Simulation summary

DFT (r2SCAN) run on ZrPd4Pt3 (Immm) finished: partial DOS of Zr 4d states at EF per eV and Zr atom = 0.16, partial DOS of Pd 4d states at EF per eV and Pd atom = 0.72, partial DOS of Pt 5d states at EF per eV and Pt atom = 0.60
r²SCAN+rVV10 run on Pd1 Sb1 Te1 (#14) finished: partial DOS of Pd 4d states at EF per eV and Pd atom = 0.37, partial DOS of Sb 5s states at EF per eV and Sb atom = 0.11, partial DOS of Sb 5p states at EF per eV and Sb atom = 0.38, partial DOS of Te 5s states at EF per eV and Te atom = 0.048, partial DOS of Te 5p states at EF per eV and Te atom = 0.43
DFT (r2SCAN) run on As1 Pt5 Zr1 (#123) finished: partial DOS of Zr 4d states at EF per eV and Zr atom = 0.19, partial DOS of Pt 5d states at EF per eV and Pt atom = 0.29, partial DOS of As 4s states at EF per eV and As atom = 0.090, partial DOS of As 4p states at EF per eV and As atom = 0.33
DFT (r2SCAN) run on Fe1 Ga1 Mn1 (#62) finished: partial DOS of Mn 3d states at EF per eV and Mn atom = 0.42, partial DOS of Fe 3d states at EF per eV and Fe atom = 0.46, partial DOS of Ga 4s states at EF per eV and Ga atom = 0.025, partial DOS of Ga 4p states at EF per eV and Ga atom = 0.21
DFT (r2SCAN) run on La2Pd3AuSb4 (P-4m2) finished: partial DOS of La 5d states at EF per eV and La atom = 0.35, partial DOS of La 4f states at EF per eV and La atom = 0.12, partial DOS of Pd 4d states at EF per eV and Pd atom = 0.22, partial DOS of Au 5d states at EF per eV and Au atom = 0.078, partial DOS of Sb 5s states at EF per eV and Sb atom = 0.036, partial DOS of Sb 5p states at EF per eV and Sb atom = 0.30
DFT (r2SCAN) run on Mg5 Sc6 Sn1 (#65) finished: partial DOS of Sc 3d states at EF per eV and Sc atom = 1.14, partial DOS of Sn 5s states at EF per eV and Sn atom = 0.007, partial DOS of Sn 5p states at EF per eV and Sn atom = 0.15
DFT (r2SCAN) run on RhZn2Al6 (P-62m) finished: partial DOS of Rh 4d states at EF per eV and Rh atom = 0.35, partial DOS of Zn 3d states at EF per eV and Zn atom = 0.012, partial DOS of Al 3p states at EF per eV and Al atom = 0.25
DFT (r2SCAN) run on La2CuAu (Pmn21) finished: partial DOS of La 5d states at EF per eV and La atom = 0.73, partial DOS of La 4f states at EF per eV and La atom = 0.083, partial DOS of Cu 3d states at EF per eV and Cu atom = 0.047, partial DOS of Au 5d states at EF per eV and Au atom = 0.043
DFT (r2SCAN) run on C1 La2 Sn1 Y1 (#123) finished: partial DOS of La 5d states at EF per eV and La atom = 0.68, partial DOS of La 4f states at EF per eV and La atom = 0.072, partial DOS of Y 4d states at EF per eV and Y atom = 0.65, partial DOS of Sn 5s states at EF per eV and Sn atom = 0.012, partial DOS of Sn 5p states at EF per eV and Sn atom = 0.086, partial DOS of C 2p states at EF per eV and C atom = 0.11
DFT (r2SCAN) run on Er7 Ni2 Te2 (#44) finished: partial DOS of Er 5d states at EF per eV and Er atom = 0.82, partial DOS of Ni 3d states at EF per eV and Ni atom = 0.25, partial DOS of Te 5s states at EF per eV and Te atom = 0.010, partial DOS of Te 5p states at EF per eV and Te atom = 0.057
DFT (r2SCAN) run on Cu1 Ga2 Ni2 (#127) finished: partial DOS of Ni 3d states at EF per eV and Ni atom = 0.59, partial DOS of Cu 3d states at EF per eV and Cu atom = 0.076, partial DOS of Ga 4s states at EF per eV and Ga atom = 0.035, partial DOS of Ga 4p states at EF per eV and Ga atom = 0.28
DFT (r2SCAN) run on Al1 Au1 Ga1 Nb1 (#47) finished: partial DOS of Nb 4d states at EF per eV and Nb atom = 0.56, partial DOS of Au 5d states at EF per eV and Au atom = 0.059, partial DOS of Ga 4s states at EF per eV and Ga atom = 0.014, partial DOS of Ga 4p states at EF per eV and Ga atom = 0.094, partial DOS of Al 3p states at EF per eV and Al atom = 0.087
DFT (r2SCAN) run on Hg1 Pd5 Se1 (#123) finished: partial DOS of Pd 4d states at EF per eV and Pd atom = 0.29, partial DOS of Hg 5d states at EF per eV and Hg atom = 0.013, partial DOS of Se 4p states at EF per eV and Se atom = 0.47
DFT (r2SCAN) run on Ca2 Pt2 Zn15 (#166) finished: partial DOS of Ca 3d states at EF per eV and Ca atom = 0.44, partial DOS of Pt 5d states at EF per eV and Pt atom = 0.18, partial DOS of Zn 3d states at EF per eV and Zn atom = 0.007
DFT (r2SCAN) run on N4 O2 Sr3 Ta2 (#139) finished: partial DOS of Sr 4d states at EF per eV and Sr atom = 0.11, partial DOS of Ta 5d states at EF per eV and Ta atom = 0.098, partial DOS of O 2p states at EF per eV and O atom = 0.029, partial DOS of N 2p states at EF per eV and N atom = 0.16
DFT (r2SCAN) run on Au3 Ge4 Ir1 La2 (#99) finished: partial DOS of La 5d states at EF per eV and La atom = 0.41, partial DOS of La 4f states at EF per eV and La atom = 0.096, partial DOS of Ir 5d states at EF per eV and Ir atom = 0.31, partial DOS of Au 5d states at EF per eV and Au atom = 0.094, partial DOS of Ge 4s states at EF per eV and Ge atom = 0.045, partial DOS of Ge 4p states at EF per eV and Ge atom = 0.30